Calculated properties

compound & symmetry & system & theory & remark & result \\
\hline
a-SiO$_{2}$ (4.1 OH/nm²) & - & band of the O-H stretch of OH bonded to Si (2 modes per cell) at the reacting site before the step O-H* + SiMe2(NMe2)2 → O-SiMe(NMe2)2* + CH4, cell area 1.5 nm² & rev-vdW-DF2 & not checked against measurements; one small patch, and a learned potential made the glass & infrared intensity (per cell, field normal to the surface) 60 km/mol \\
one rhodium atom on an unsupported, defect-free monolayer of 1T-HfSe$_{2}$ & - & - & rev-vdW-DF2 on r²SCAN+rVV10 geometries & the same calculation in r2SCAN+rVV10 missed its lab check & binding energy (at its deepest site, against the free atom, positive if bound) 4.68 eV \\
AlN (wurtzite, P6_3mc) & - & (0001) film, +2% epitaxial strain & r²SCAN+rVV10 & - & effective coordination number of Al 4.0; mean bond length of Al 1.908 Å; effective coordination number of N 4.0; mean bond length of N 1.908 Å \\
HfZrO4 & P21 & N on O's site, an ordered alloy, on the 2a site with 2 Zr + 1 Hf + 1 O neighbours at a mean 2.21 Å, in the growth that favours it most, with chemical potentials relative to the elements of -1.03 eV for N and -4.13 eV for O & r²SCAN with HSE06 band edges & not checked against measurements & formation energy with Fermi level at valence band top (charge +4) -3.38 eV; formation energy with Fermi level at valence band top (charge +3) -2.49 eV; formation energy with Fermi level at valence band top (charge +2) -1.05 eV; formation energy with Fermi level at valence band top (charge +1) 0.56 eV; formation energy with Fermi level at valence band top (charge 0) 2.23 eV; formation energy with Fermi level at valence band top (charge -1) 4.42 eV \\
dissociative (e,2e) ionization of gas-phase CoF(OH) to OH⁺ and neutral CoF & - & - & CCSD(T)//ωB97X-D3(BJ) & not checked against measurements; a ground state's spin is unsure & thermochemical threshold energy at 0 K 17.36 eV \\
fluorinated α-Al2O3(0001), with 5.1 terminal F and 5.1 bridging F per nm² & - & etch step *AlF2 + HF(g) → *AlF2-F + H (on 1 O) (HF splitting its H-F bond), 1.37 nm² surface cell & r²SCAN+rVV10 & not checked against measurements; other bonds change too; the product isn't quite the equation's & reaction energy (from the separated reactants to the product) -0.51 eV \\
antipolar orthorhombic (Pbca) ZrO2 with Mg on 3.12% of the cation sites and compensating vacancies on 1.56% of the O sites & - & clamped to the polar phase's (001) plane at +3% biaxial strain, in its own lowest orientation, one quasi-random Zr31MgO63 cell & HSE06 on r²SCAN+rVV10 geometries & not checked against measurements & energy relative to the polar Pca21 film -8.9 meV per formula unit \\
CO$_{2}$ surface species on ScSi(010) with Sc and Si in the topmost layer (axis lengths c < a < b) & - & - & rev-vdW-DF2 & this method missed its lab check; the program warned about an electronic state & adsorption energy (negative if bound) -2.30 eV; formation energy (against H2O(g), CH4(g) and H2(g)) -0.32 eV \\
gas-phase reaction InCl2(NHtBu) → InCl2(NH2) + Me2C=CH2 & - & - & PBE0-D3(BJ) & not checked against measurements & activation enthalpy at 298 K (one step) 254.2 kJ/mol; activation entropy at 298 K and 1 bar (one step) 4 J/(mol K) \\
clean Cu(111) & - & ordered monolayer of the phosphonic acid C12H24F3O3P (R-PO(OH)2 → RPO3H* + ½ H2, R = 12,12,12-trifluorododecyl), 1-molecule cell, 4.55 molecules/nm² & optB88-vdW on rev-vdW-DF2 geometries & not checked against measurements; noisy by about 0.05 eV & work function of the uncoated surface 5.09 eV \\
wurtzite GaN co-doped with Mg (25% of cation sites) and Zr (25% of cation sites) & - & cell and ions relaxed to zero stress, single Ga$_{24}$Mg$_{12}$Zr$_{12}$N$_{48}$ SQS cell & LDA & not checked against measurements & lattice constant a 3.328 Å; lattice constant c 5.119 Å \\
gaseous HfCl3(OSiH3) & - & name: trichloro(siloxo)hafnium & r²SCAN-D4//ωB97X-D3(BJ) & not checked against measurements & vertical ionization energy 10.60 eV; adiabatic ionization energy 10.60 eV; adiabatic electron affinity 0.86 eV; anion vertical detachment energy 2.33 eV \\